{"formula": "beta-silicon nitride", "sg": "P6₃/m, no. 176", "case": "interstitial chromium (Crᵢ) diffusion, path: the lowest for long-range travel along one line, charge +1", "xc": "DFT (PBEsol)", "remark": "the supercell may bias an open shell's anisotropy; not checked against measurements", "strain derivative of the migration barrier for biaxial strain in the (001) plane (tensile positive) [meV/%]": -14, "dE_m/dε (uniaxial stress ∥ [100], tensile ε > 0) [meV/%]": -4}